Simulation summary

1. Si: the Si(001) surface with 2 Cl and 2 Ge added, structure 9b01ab: PBEsol energy from the start -1.43 eV